Calculated properties

r2SCAN with HSE06 band edges predicts that an α-FeSi2/BP(110) Schottky contact (remark: this method failed a lab check: a barrier's change between two contacts on one III–V crystal; this method failed a lab check: a barrier's change between two nitrides or other such compounds on Si or Ge) has an electron barrier of 1.15 eV and a hole barrier of 0.792 eV.